Relaxed structures from a DFT study of interstitial O near the interface of ZrO2/SiO2 on Si(001)

They can include metastable forms and reference structures, such as a clean host or a free molecule. Learned potentials proposed many of the starting structures, and made any amorphous part.

A periodic cell (H4O131Si122Zr33, charge -2), relaxed in r2SCAN:
290
Lattice="10.8885 0 0 0 10.8885 0 1.0815 -0.3679 38.1182" pbc="T T T"
O 2.846 2.716 0.238
O 8.334 8.171 0.218
Si 4.027 3.841 0.323
Si 9.504 9.299 0.29
Si 1.577 1.712 0.433
Si 2.018 7.038 0.362
Si 7.204 7.013 0.37
Si 4.102 9.409 0.437
Si 7.529 1.831 0.645
Si 9.197 3.598 0.645
Si 2.823 0.055 1.65
Si 0.255 8.135 1.558
Si 5.673 2.792 1.709
Si 3.032 5.466 1.74
Si 5.652 8.195 1.716
Si 8.507 0.031 1.755
Si 8.279 5.425 1.754
Si 0.107 2.764 1.884
Si 4.27 1.378 3.013
Si 9.768 6.797 2.997
Si 1.533 9.523 3.024
Si 1.567 4.161 3.093
Si 4.356 6.818 3.129
Si 7.038 9.57 3.052
Si 9.791 1.307 3.236
Si 6.934 4.141 3.171
Si 5.632 0.02 4.404
Si 2.929 2.743 4.408
Si 0.202 5.491 4.45
Si 2.923 8.19 4.407
Si 8.404 8.17 4.386
Si 8.349 2.728 4.462
Si 0.263 10.835 4.523
Si 5.646 5.485 4.555
Si 1.609 1.373 5.821
Si 6.98 1.37 5.8
Si 4.255 4.09 5.826
Si 9.735 4.098 5.807
Si 1.565 6.844 5.796
Si 7.06 6.845 5.833
Si 4.289 9.543 5.794
Si 9.733 9.499 5.821
Si 8.359 0.001 7.14
Si 2.954 0.018 7.192
Si 0.212 2.728 7.164
Si 5.635 2.732 7.165
Si 2.904 5.473 7.16
Si 8.391 5.454 7.195
Si 0.205 8.158 7.188
Si 5.663 8.193 7.172
Si 9.714 1.36 8.51
Si 1.56 4.114 8.527
Si 6.998 4.082 8.531
Si 4.29 6.808 8.523
Si 1.568 9.528 8.53
Si 7.027 9.55 8.54
Si 4.313 1.383 8.559
Si 9.744 6.808 8.571
Si 5.691 0.027 9.907
Si 11.053 -0.023 9.866
Si 8.345 2.705 9.889
Si 2.95 2.783 9.879
Si 5.642 5.443 9.898
Si 11.093 5.439 9.924
Si 2.946 8.178 9.892
Si 8.365 8.175 9.917
Si 1.554 1.379 11.119
Si 9.679 4.078 11.242
Si 4.348 9.535 11.235
Si 7.023 1.359 11.33
Si 4.314 4.103 11.318
Si 1.581 6.817 11.257
Si 6.985 6.808 11.266
Si 9.704 9.534 11.309
Si 2.959 0.08 12.447
Si 11.053 2.651 12.489
Si 8.328 5.445 12.628
Si 11.105 8.165 12.623
Si 8.325 -0.041 12.74
Si 5.674 2.727 12.708
Si 2.958 5.513 12.652
Si 5.673 8.18 12.671
Si 1.525 4.037 13.765
Si 1.662 9.6 13.794
Si 4.272 1.307 13.976
Si 9.773 1.317 13.988
Si 9.726 6.803 13.975
Si 7.005 4.107 14.101
Si 4.249 6.92 14.092
Si 6.997 9.476 14.196
Si 2.621 2.513 15.124
Si 10.928 5.174 15.13
Si 0.549 0.172 15.218
Si 8.714 2.942 15.28
Si 3.274 8.774 15.276
Si 5.093 10.398 15.286
Si 5.834 5.764 15.37
Si 8.24 7.841 15.504
O 1.559 1.383 15.64
O 9.837 4.07 15.722
O 7.053 6.763 15.802
H 0.837 5.812 16.199
O 3.05 3.31 16.464
O 8.184 2.16 16.61
O 11.199 10.243 16.615
H 5.372 -0.054 16.683
O 2.491 8.664 16.737
O 5.071 5.434 16.764
O 8.922 8.109 16.97
Si 1.287 9.37 17.607
O 6.47 3.586 17.857
Si 2.573 3.378 18.021
O 10.02 5.923 18.002
Si 7.836 2.74 18.1
O 1.052 3.987 18.093
Si 5.302 4.666 18.171
Si 9.78 7.513 18.238
O 11.229 8.237 18.255
O 9.213 3.499 18.543
O 2.643 1.9 18.637
O 3.818 4.211 18.675
Si 10.494 4.517 18.696
O 1.966 10.274 18.749
O 7.37 1.6 19.113
O 5.95 5.586 19.319
Si 2.061 0.762 19.627
O 8.983 7.773 19.636
O 11.441 1.255 19.979
O 6.597 10.145 20.073
O 10.75 4.788 20.247
Si 7.484 0.597 20.386
O 9.089 0.309 20.467
O 2.945 0.585 20.949
Si 6.39 5.24 20.855
Si 10.35 1.05 21.138
O 7.837 4.576 21.087
Si 9.2 8.05 21.239
Zr 5.937 8.862 21.438
O 5.281 4.204 21.464
O 6.385 6.72 21.52
O 10.41 8.995 21.52
O 3.231 5.781 21.683
O 4.069 8.247 21.704
O 7.067 1.204 21.805
O 10.007 2.452 21.934
Zr 9.737 4.506 21.892
O 9.334 6.641 22.08
O 7.886 8.643 22.075
O 2.871 3.165 22.214
Si 3.889 4.407 22.236
O 1.515 7.697 22.193
O 10.956 0.291 22.432
Si 3.003 7.228 22.37
O 5.285 10.335 22.735
Zr 3.203 1.066 22.902
O 11.308 4.843 23.209
Zr 0.659 9.231 23.173
Zr 7.605 6.711 23.377
O 2.549 9.965 23.391
Zr 6.538 0.859 23.741
O 4.898 2.002 23.685
O 1.584 1.825 23.804
O 6.461 5.101 23.823
O 3.838 4.68 23.873
O 8.856 4.884 23.957
O 3.348 7.287 24.041
O 5.873 7.72 24.018
Zr 10.409 1.549 24.087
O 8.393 1.999 24.101
Zr 1.88 3.836 24.234
Zr 4.388 9.276 24.321
O 11.432 7.808 24.726
O 10.618 10.604 24.838
Zr 10.392 5.986 24.875
O 8.738 7.453 24.867
Zr 5.027 6.005 25.022
Zr 7.473 3.644 25.055
O 6.181 10.138 25.133
O 3.7 0.361 25.218
O 10.979 3.143 25.328
O 1.366 5.476 25.586
O 6.532 1.739 25.665
O 5.577 4.089 25.911
O 2.717 3.042 25.963
Zr 4.583 2.236 26.133
Zr 2.09 7.338 26.087
O 3.69 8.744 26.177
O 6.699 6.244 26.362
O 3.716 6.057 26.553
O 8.551 9.72 26.652
O 9.742 5.978 26.753
O 8.028 3.723 26.947
Zr 8.256 7.575 26.91
Zr 10.438 10.434 26.914
O 1.451 0.822 26.993
O 1.21 9.129 26.983
O 9.924 1.502 27.091
Zr 2.961 10.445 27.066
Zr 6.666 10.439 27.108
Zr 0.914 2.755 27.237
O 4.75 0.606 27.538
Zr 6.448 4.742 27.88
O 6.565 8.595 27.889
O 5.011 3.185 28.108
O 1.815 6.896 28.149
O 9.915 7.916 28.203
O 7.344 1.057 28.284
O 2.308 3.702 28.419
O 10.374 3.95 28.371
Zr 8.879 2.456 28.546
Zr 3.216 5.492 28.544
O 7.887 6.223 28.706
O 5.15 5.989 28.887
Zr 9.866 5.875 28.966
O 2.747 9.695 29.029
O 10.597 10.362 28.988
Zr 11.661 8.535 29.147
Zr 5.692 1.747 29.449
O 0.847 1.905 29.515
O 7.267 3.448 29.516
O 5.58 -0.224 29.944
Zr 6.206 7.613 29.852
O 3.729 1.513 30.025
O 11.024 6.942 30.297
O 9.215 1.798 30.435
Zr 2.338 2.935 30.375
O 2.856 5.114 30.454
O 7.587 8.798 30.605
Zr 3.813 10.271 30.602
Zr 10.879 0.501 30.769
O 4.595 8.37 30.933
O 9.537 4.666 30.998
O 11.706 9.383 31.054
O 6.784 6.384 31.264
O 5.894 2.423 31.468
Zr 7.93 3.239 31.64
O 1.901 0.952 31.784
O 1.099 3.763 31.855
O 3.592 3.454 32.17
Si 10.616 4.544 32.196
Si 7.698 8.679 32.212
O 2.465 7.284 32.41
Zr 11.126 7.931 32.369
O 9.141 8.018 32.526
O 9.981 0.196 32.563
Zr 2.615 5.282 32.58
Si 4.855 2.632 32.712
O 7.043 4.527 32.698
O 3.27 9.882 32.749
O 7.487 10.183 32.738
O 11.229 5.888 32.835
Si 6.524 6.088 32.897
O 7.92 1.832 33.022
O 4.814 6.027 33.007
O 6.427 7.942 33.048
Si 2.746 0.5 33.104
O 4.231 1.181 33.106
Zr 4.211 8.009 33.133
Si 8.542 0.38 33.258
O 9.882 3.606 33.33
O 5.35 3.313 34.1
O 11.353 8.82 34.158
O 7.419 6.159 34.394
O 1.956 0.76 34.482
O 2.487 5.243 34.576
O 8.5 0.197 34.891
Si 10.038 3.523 34.972
O 3.538 7.633 35.011
O 11.539 2.883 35.35
O 9.729 5.032 35.468
Si 8.57 6.211 35.498
O 9.414 7.596 35.472
Si 1.964 1.905 35.636
O 3.493 2.485 35.639
O 8.824 2.671 35.617
Si 5.111 2.778 35.595
Si 2.543 6.484 35.599
Si 10.904 8.234 35.576
Si 7.885 1.356 35.819
O 6.258 1.602 35.755
O 1.073 7.076 35.974
O 5.432 3.785 36.86
O 10.926 9.296 36.853
O 7.873 6.125 37.007
O 1.858 1.2 37.117
O 2.948 5.876 37.078
O 8.153 0.848 37.332
H 5.82 9.628 37.349
H 10.788 3.627 37.439
O 4.094 7.908 38.105

A periodic cell (H4O131Si122Zr33, charge -2), relaxed in r2SCAN:
290
Lattice="10.8885 0 0 0 10.8885 0 1.0815 -0.3679 38.1182" pbc="T T T"
O 3.024 2.698 0.338
O 8.45 8.177 0.316
Si 1.743 1.717 0.4
Si 4.134 3.89 0.406
Si 2.109 6.991 0.358
Si 4.204 9.349 0.437
Si 9.599 9.33 0.383
Si 7.388 6.96 0.518
Si 7.586 1.817 0.59
Si 9.302 3.553 0.646
Si 2.938 0.023 1.639
Si 0.369 8.12 1.579
Si 5.785 2.793 1.732
Si 5.742 8.144 1.741
Si 8.548 0.045 1.778
Si 3.087 5.455 1.812
Si 0.212 2.706 1.864
Si 8.444 5.366 1.852
Si 4.373 1.359 3.012
Si 9.9 6.785 3.048
Si 1.643 9.509 3.035
Si 1.625 4.127 3.118
Si 7.108 9.549 3.072
Si 9.873 1.295 3.244
Si 7.043 4.101 3.219
Si 4.429 6.802 3.169
Si 5.709 0 4.425
Si 3.012 2.713 4.409
Si 3.013 8.184 4.44
Si 8.488 8.151 4.4
Si 8.45 2.703 4.504
Si 0.294 5.46 4.498
Si 0.343 10.811 4.522
Si 5.731 5.458 4.573
Si 7.066 1.341 5.819
Si 1.684 1.353 5.825
Si 4.332 4.062 5.834
Si 9.813 4.083 5.847
Si 1.659 6.824 5.822
Si 7.137 6.827 5.846
Si 4.368 9.534 5.824
Si 9.816 9.479 5.831
Si 3.02 0.003 7.209
Si 8.44 -0.025 7.155
Si 0.293 2.705 7.182
Si 5.711 2.707 7.174
Si 2.991 5.448 7.178
Si 8.458 5.437 7.217
Si 0.281 8.134 7.2
Si 5.739 8.173 7.189
Si 9.787 1.34 8.523
Si 1.636 4.096 8.539
Si 7.061 4.063 8.543
Si 4.365 6.789 8.539
Si 1.635 9.509 8.542
Si 4.381 1.368 8.568
Si 9.813 6.793 8.584
Si 7.101 9.531 8.553
Si 5.755 0.008 9.911
Si 11.119 -0.045 9.88
Si 8.408 2.685 9.895
Si 3.019 2.764 9.891
Si 5.708 5.421 9.913
Si 11.159 5.419 9.929
Si 3.01 8.157 9.9
Si 8.432 8.156 9.929
Si 1.618 1.361 11.127
Si 9.738 4.062 11.242
Si 4.407 9.521 11.237
Si 7.081 1.341 11.334
Si 4.374 4.085 11.33
Si 1.64 6.797 11.263
Si 7.047 6.793 11.272
Si 9.764 9.515 11.321
Si 3.02 0.063 12.455
Si 11.107 2.633 12.486
Si 8.387 5.43 12.627
Si 11.161 8.142 12.63
Si 8.377 -0.06 12.743
Si 5.73 2.705 12.714
Si 3.011 5.492 12.658
Si 5.725 8.164 12.668
Si 1.57 4.021 13.766
Si 1.715 9.582 13.793
Si 4.326 1.293 13.991
Si 9.821 1.305 13.982
Si 9.774 6.786 13.982
Si 7.056 4.098 14.093
Si 4.295 6.91 14.087
Si 7.038 9.461 14.194
Si 2.657 2.491 15.121
Si 10.974 5.155 15.135
Si 0.591 0.152 15.206
Si 8.76 2.935 15.265
Si 3.318 8.758 15.282
Si 5.139 10.379 15.298
Si 5.875 5.75 15.356
Si 8.268 7.826 15.491
O 1.606 1.353 15.648
O 9.886 4.05 15.736
O 7.091 6.742 15.815
H 0.88 5.789 16.209
O 3.057 3.3 16.468
O 8.201 2.154 16.588
O 11.223 10.216 16.599
H 5.426 -0.082 16.697
O 5.085 5.41 16.738
O 2.523 8.641 16.742
O 8.945 8.119 16.957
Si 1.306 9.344 17.59
O 6.456 3.554 17.854
Si 2.565 3.373 18.014
O 10.01 5.916 17.992
Si 7.832 2.721 18.07
O 1.043 3.979 18.097
Si 5.295 4.646 18.145
Si 9.789 7.509 18.219
O 11.247 8.216 18.252
O 9.194 3.489 18.545
O 2.624 1.9 18.644
O 3.81 4.207 18.668
Si 10.479 4.508 18.679
O 1.965 10.26 18.74
O 7.371 1.553 19.058
O 5.941 5.57 19.293
Si 2.025 0.751 19.604
O 8.98 7.779 19.613
O 11.395 1.228 19.945
O 6.547 10.126 20.058
O 10.722 4.784 20.236
Si 7.443 0.577 20.346
O 9.043 0.283 20.481
Si 6.347 5.236 20.834
O 2.891 0.58 20.942
Si 10.313 1.04 21.114
O 7.791 4.575 21.098
Si 9.16 8.054 21.214
O 5.232 4.206 21.446
Zr 5.872 8.857 21.428
O 6.329 6.72 21.49
O 10.361 8.999 21.532
O 6.995 1.219 21.743
O 3.174 5.782 21.666
O 4.001 8.247 21.693
O 9.973 2.447 21.907
Zr 9.699 4.507 21.865
O 7.834 8.641 22.041
O 9.289 6.642 22.054
O 2.822 3.161 22.19
Si 3.836 4.407 22.209
O 1.45 7.681 22.213
O 10.931 0.291 22.411
Si 2.943 7.224 22.364
O 5.18 10.371 22.688
Zr 3.155 1.058 22.875
O 11.264 4.863 23.192
Zr 11.492 9.231 23.181
Zr 7.561 6.721 23.336
O 2.493 9.967 23.382
Zr 6.479 0.872 23.667
O 4.851 2.032 23.696
O 1.537 1.821 23.782
O 3.784 4.678 23.848
O 6.422 5.118 23.796
O 8.816 4.893 23.945
O 8.336 1.994 24.05
O 3.301 7.286 24.037
O 5.816 7.736 23.958
Zr 10.361 1.539 24.054
Zr 1.821 3.835 24.2
Zr 4.324 9.293 24.303
O 8.692 7.47 24.829
O 11.397 7.814 24.753
O 10.573 10.599 24.815
Zr 10.355 5.998 24.861
Zr 7.443 3.643 25.005
Zr 4.969 6.017 24.974
O 6.18 10.132 25.009
O 3.678 0.352 25.202
O 10.917 3.141 25.285
O 1.319 5.469 25.587
O 6.508 1.683 25.661
O 5.555 4.082 25.84
O 2.66 3.031 25.922
Zr 4.514 2.242 26.042
Zr 2.062 7.321 26.116
O 3.648 8.754 26.178
O 6.603 6.318 26.343
O 3.709 6.039 26.556
O 8.526 9.736 26.602
O 9.657 6.01 26.729
O 7.968 3.77 26.899
Zr 8.219 7.597 26.856
Zr 10.425 10.438 26.907
Zr 6.692 10.598 26.93
O 1.413 0.799 26.954
O 1.176 9.112 27.014
O 9.863 1.503 27.054
Zr 2.924 10.428 27.126
Zr 0.842 2.737 27.199
O 4.732 0.637 27.487
Zr 6.383 4.781 27.809
O 6.489 8.747 27.844
O 4.89 3.282 28.044
O 7.293 1.118 28.231
O 1.81 6.875 28.168
O 9.828 7.923 28.203
O 10.307 3.99 28.334
O 2.212 3.654 28.366
Zr 8.859 2.493 28.534
Zr 3.167 5.414 28.552
O 7.753 6.289 28.671
Zr 9.745 5.883 28.98
O 5.113 6.045 28.969
O 10.494 10.347 28.967
O 2.703 9.699 29.073
Zr 11.585 8.507 29.171
Zr 5.566 1.764 29.303
O 11.562 1.864 29.436
O 7.204 3.5 29.419
Zr 6.007 7.794 29.575
O 5.599 -0.215 29.949
O 3.582 1.458 29.855
Zr 2.158 2.875 30.334
O 10.929 6.894 30.261
O 9.103 1.884 30.424
O 2.77 4.985 30.408
Zr 3.82 10.338 30.649
Zr 10.709 0.463 30.778
O 7.37 7.916 30.917
O 4.576 8.373 30.871
O 9.306 4.689 30.975
O 11.49 9.355 31.046
O 5.628 2.675 31.183
Zr 7.69 3.24 31.523
O 11.728 3.768 31.659
O 1.658 0.9 31.812
O 3.239 3.235 32.233
Si 10.411 4.548 32.157
O 9.588 -0.011 32.397
O 2.188 7.286 32.365
O 4.188 0.908 32.456
Si 4.647 2.499 32.486
O 6.966 4.802 32.476
Zr 11.076 7.953 32.476
Si 7.582 8.217 32.496
O 7.54 1.596 32.601
Zr 2.399 5.22 32.56
O 4.288 5.894 32.591
O 3.062 9.743 32.663
O 11.047 5.87 32.808
O 9.096 7.859 32.786
O 7.211 9.769 32.813
Si 2.688 0.399 32.996
Zr 4.063 7.769 32.973
Si 8.153 0.202 33.119
O 6.419 7.304 33.322
O 9.827 3.596 33.368
O 5.349 2.852 33.823
Si 6.64 5.666 33.792
O 11.348 8.941 34.214
O 2.413 0.875 34.481
O 2.316 5.315 34.555
O 8.064 5.776 34.552
O 8.164 0.321 34.744
O 5.631 5.017 34.858
O 3.686 7.528 34.928
Si 10.337 3.48 34.952
O 11.84 2.882 35.168
Si 5.334 3.446 35.431
Si 2.339 2.097 35.578
O 9.243 2.536 35.631
O 3.695 2.949 35.623
O 10.241 4.944 35.645
Si 2.639 6.482 35.608
O 9.661 7.539 35.65
Si 11.061 8.358 35.68
Si 7.97 1.545 35.788
O 6.588 2.336 35.769
Si 9.057 6.056 35.752
O 1.326 7.318 36.078
O 2.166 1.315 37.018
O 10.985 9.409 36.952
O 5.471 4.052 37.054
O 3.019 5.831 37.071
O 8.232 5.944 37.162
O 8.18 0.873 37.261
H 5.933 9.566 37.353
H 10.939 3.611 37.47
O 4.195 7.854 38.092

A periodic cell (H4O131Si122Zr33, charge -1, net moment 1 μB), relaxed in r2SCAN:
290
Lattice="10.8885 0 0 0 10.8885 0 1.0815 -0.3679 38.1182" pbc="T T T"
Si 2.118 6.987 0.327
O 8.457 8.175 0.343
Si 1.739 1.717 0.388
O 3.011 2.715 0.377
Si 4.126 3.895 0.391
Si 9.6 9.331 0.36
Si 4.212 9.356 0.421
Si 7.391 6.956 0.507
Si 7.587 1.828 0.565
Si 9.307 3.563 0.626
Si 2.946 0.025 1.639
Si 0.376 8.118 1.594
Si 5.745 8.15 1.739
Si 8.542 0.052 1.782
Si 5.786 2.793 1.755
Si 3.081 5.464 1.835
Si 0.205 2.708 1.864
Si 8.449 5.363 1.855
Si 4.37 1.359 3.014
Si 9.902 6.783 3.046
Si 1.648 9.515 3.035
Si 1.622 4.12 3.115
Si 7.111 9.548 3.068
Si 9.869 1.298 3.244
Si 7.048 4.108 3.226
Si 4.434 6.813 3.17
Si 5.716 0.002 4.434
Si 3.012 2.712 4.424
Si 8.49 8.152 4.409
Si 8.452 2.706 4.518
Si 0.294 5.46 4.507
Si 3.015 8.191 4.453
Si 0.342 10.813 4.527
Si 5.73 5.462 4.582
Si 7.067 1.344 5.826
Si 1.68 1.353 5.832
Si 4.333 4.066 5.84
Si 1.66 6.825 5.826
Si 4.372 9.539 5.831
Si 9.818 9.481 5.835
Si 9.816 4.085 5.855
Si 7.137 6.83 5.852
Si 3.02 0.006 7.22
Si 8.443 -0.024 7.166
Si 0.294 2.706 7.196
Si 5.711 2.71 7.185
Si 2.991 5.45 7.189
Si 8.458 5.44 7.228
Si 0.282 8.136 7.209
Si 5.741 8.176 7.2
Si 9.787 1.342 8.533
Si 1.637 4.098 8.549
Si 4.367 6.791 8.547
Si 1.636 9.51 8.55
Si 4.381 1.371 8.576
Si 7.063 4.065 8.551
Si 9.813 6.796 8.591
Si 7.103 9.533 8.561
Si 5.757 0.011 9.92
Si 11.12 -0.044 9.891
Si 8.408 2.686 9.907
Si 3.019 2.767 9.902
Si 5.709 5.423 9.923
Si 11.159 5.421 9.939
Si 3.011 8.159 9.91
Si 8.433 8.158 9.941
Si 1.619 1.362 11.135
Si 4.409 9.523 11.244
Si 7.081 1.343 11.344
Si 4.375 4.087 11.339
Si 9.739 4.064 11.25
Si 1.64 6.8 11.27
Si 7.048 6.794 11.281
Si 9.765 9.517 11.329
Si 3.022 0.065 12.464
Si 11.107 2.634 12.496
Si 8.388 5.43 12.639
Si 11.162 8.143 12.639
Si 5.731 2.707 12.726
Si 3.011 5.494 12.665
Si 5.726 8.166 12.678
Si 8.377 -0.059 12.752
Si 1.57 4.024 13.772
Si 1.716 9.583 13.798
Si 4.326 1.293 14
Si 9.821 1.305 13.989
Si 9.776 6.787 13.99
Si 7.056 4.098 14.103
Si 4.293 6.913 14.093
Si 7.038 9.463 14.202
Si 2.656 2.494 15.13
Si 10.977 5.158 15.146
Si 0.59 0.151 15.214
Si 8.76 2.933 15.277
Si 3.316 8.759 15.291
Si 5.14 10.381 15.309
Si 5.871 5.752 15.366
Si 8.27 7.827 15.501
O 1.604 1.355 15.644
O 9.888 4.049 15.733
O 7.091 6.744 15.81
H 0.888 5.793 16.215
O 3.054 3.307 16.469
O 8.204 2.149 16.593
O 11.223 10.21 16.599
H 5.432 -0.078 16.705
O 5.076 5.42 16.741
O 2.52 8.637 16.744
O 8.947 8.12 16.96
Si 1.304 9.341 17.6
O 6.462 3.569 17.83
Si 2.564 3.374 18.02
O 10.009 5.914 17.982
Si 7.829 2.726 18.075
O 1.042 3.981 18.095
Si 5.295 4.649 18.148
Si 9.788 7.505 18.226
O 11.246 8.212 18.254
O 9.195 3.49 18.543
O 2.624 1.897 18.635
O 3.813 4.205 18.669
Si 10.479 4.51 18.683
O 1.967 10.261 18.739
O 7.35 1.569 19.063
O 5.944 5.571 19.292
Si 2.027 0.753 19.605
O 8.974 7.773 19.613
O 11.397 1.231 19.94
O 6.545 10.129 20.051
O 10.722 4.794 20.235
Si 7.439 0.58 20.343
O 9.042 0.294 20.462
Si 6.348 5.238 20.835
O 2.895 0.581 20.939
Si 10.31 1.043 21.107
O 7.792 4.576 21.093
Si 9.157 8.055 21.215
O 5.232 4.207 21.442
Zr 5.871 8.861 21.423
O 6.329 6.723 21.488
O 10.36 9.001 21.521
O 6.997 1.216 21.744
O 3.174 5.783 21.662
O 4.002 8.249 21.701
O 9.972 2.451 21.9
Zr 9.697 4.51 21.867
O 7.831 8.645 22.039
O 9.287 6.645 22.055
O 2.822 3.16 22.185
Si 3.836 4.407 22.205
O 1.448 7.681 22.207
O 10.923 0.292 22.404
Si 2.941 7.222 22.362
O 5.18 10.372 22.684
Zr 3.154 1.059 22.874
O 11.264 4.867 23.189
Zr 11.49 9.231 23.173
Zr 7.557 6.724 23.336
O 2.49 9.968 23.377
Zr 6.478 0.87 23.667
O 4.849 2.032 23.697
O 1.534 1.822 23.776
O 3.783 4.677 23.844
O 6.421 5.118 23.793
O 8.814 4.894 23.942
Zr 10.359 1.539 24.046
O 8.334 1.996 24.047
O 3.296 7.283 24.036
O 5.812 7.734 23.96
Zr 1.82 3.836 24.194
Zr 4.32 9.289 24.295
O 11.396 7.814 24.749
O 8.691 7.471 24.828
O 10.572 10.6 24.81
Zr 10.354 5.999 24.858
Zr 7.442 3.643 25.001
Zr 4.967 6.016 24.971
O 6.176 10.131 25.007
O 3.673 0.352 25.198
O 10.914 3.144 25.279
O 1.316 5.469 25.586
O 6.507 1.681 25.66
O 5.554 4.081 25.838
O 2.656 3.031 25.918
Zr 4.511 2.242 26.033
Zr 2.058 7.321 26.111
O 3.645 8.754 26.172
O 6.602 6.317 26.342
O 3.707 6.038 26.557
O 8.524 9.737 26.599
O 9.653 6.009 26.728
O 7.965 3.77 26.899
Zr 8.217 7.597 26.85
Zr 10.423 10.44 26.897
Zr 6.69 10.596 26.925
O 1.41 0.801 26.952
O 9.862 1.505 27.047
O 1.174 9.112 27.011
Zr 2.923 10.429 27.116
Zr 0.84 2.74 27.188
O 4.729 0.64 27.483
Zr 6.378 4.781 27.804
O 6.49 8.744 27.842
O 4.884 3.285 28.042
O 7.29 1.117 28.226
O 1.801 6.871 28.167
O 9.828 7.92 28.2
O 10.303 3.99 28.334
O 2.206 3.655 28.365
Zr 8.856 2.493 28.522
Zr 3.164 5.414 28.544
O 7.751 6.288 28.672
Zr 9.743 5.887 28.971
O 5.11 6.045 28.969
O 10.492 10.347 28.961
O 2.705 9.693 29.066
Zr 11.585 8.51 29.162
Zr 5.562 1.764 29.291
O 11.557 1.863 29.437
O 7.198 3.497 29.415
Zr 6.014 7.788 29.569
O 5.598 -0.219 29.939
O 3.579 1.454 29.854
Zr 2.156 2.87 30.326
O 10.919 6.903 30.27
O 9.095 1.883 30.42
O 2.77 4.981 30.407
Zr 3.822 10.332 30.638
Zr 10.704 0.463 30.768
O 7.378 7.915 30.915
O 4.584 8.369 30.877
O 9.302 4.683 30.98
O 11.493 9.357 31.04
O 5.627 2.668 31.179
Zr 7.688 3.234 31.506
O 11.73 3.765 31.659
O 1.649 0.901 31.815
O 3.238 3.231 32.235
Si 10.411 4.541 32.154
O 9.586 -0.014 32.395
O 4.186 0.901 32.45
O 2.187 7.279 32.352
Zr 11.068 7.94 32.444
Si 4.643 2.49 32.475
O 6.96 4.791 32.475
Zr 2.398 5.217 32.54
Si 7.582 8.217 32.493
O 7.54 1.601 32.608
O 4.29 5.889 32.597
O 3.056 9.737 32.661
O 11.044 5.862 32.81
O 9.094 7.857 32.799
O 7.207 9.768 32.815
Si 2.685 0.394 32.986
Zr 4.059 7.767 32.955
Si 8.151 0.201 33.109
O 6.417 7.302 33.319
O 9.833 3.589 33.373
O 5.337 2.833 33.822
Si 6.631 5.665 33.779
O 11.357 8.918 34.203
O 2.422 0.876 34.477
O 2.308 5.306 34.55
O 8.052 5.772 34.554
O 8.161 0.32 34.741
Si 10.34 3.475 34.948
O 5.628 5.012 34.855
O 3.684 7.53 34.926
O 11.842 2.881 35.182
Si 5.332 3.443 35.407
Si 2.345 2.097 35.564
O 9.253 2.53 35.645
O 3.701 2.948 35.645
Si 2.639 6.479 35.585
O 10.237 4.937 35.651
Si 9.055 6.05 35.74
O 9.662 7.533 35.669
Si 11.069 8.341 35.662
Si 7.97 1.548 35.771
O 6.593 2.351 35.775
O 1.331 7.309 36.097
O 10.989 9.403 36.94
O 2.173 1.311 37.014
O 5.476 4.059 37.055
O 3.031 5.822 37.057
O 8.234 5.939 37.162
O 8.165 0.874 37.257
H 5.936 9.57 37.336
H 10.956 3.64 37.462
O 4.201 7.855 38.098
